compound	symmetry	functional	remark	Debye temperature (elastic) [K]
Y-Au-Al compound Y2Au2Al	Cmmm	PBEsol	-	227.9
Al5PAsSb3	Imm2	SevenNet-l3i5+D3(BJ) (machine-learned potential)	-	281.0
strontium manganese tin germanide (Sr4Mn4SnGe3)	I4mm	PET-OMat-S (machine-learned potential)	not the ground state	241.6
In4NPAs2	P-42m	PBEsol	-	255.0
calcium iridium hydride (Ca2IrH5)	I4mm	PBEsol	-	405.6
MgHgZn2S4	P3m1	PBEsol	-	261.8
Ir-Ni-Ga compound Ir2NiGa	P4/mmm	HSE06	-	354.6
Al3P2As	C222	PET-OMat-S (machine-learned potential)	-	474.1
Al5P2As3	Imm2	PET-OMat-S+D3(BJ) (machine-learned potential)	-	428.6
GaIn2B2N5	Cm	PBEsol	-	574.3
RhAsTe	Pmn21	r2SCAN	-	357.1
ZrPdGeSi	Pmn21	PBEsol	-	268.2